First-principles data

monoclinic ZnC2N2S2 (C2/m) by LDA+U -> calculated bandgap energy 3.09 eV
orthorhombic Mg2Rh3In (Cmmm), under uniaxial strain of -1.5% in the [100] direction by PBEsol -> calculated bandgap energy 0.00 eV
trigonal SnHgS2 (P3m1), +1.5% strain along the [11-20] axis, no transverse cell relaxation by PBEsol (remark: doubtful: it relaxed to a cell whose proportions differ from the given one's by over 8%) -> E(ε) − E(0) 1.387 meV/atom, uniaxial normal stress (compression negative) 1.099 GPa
tetragonal WPt2In (P4/mmm) by PBEsol -> lowest zone-center optical phonon frequency (negative if imaginary) 71.09 cm-1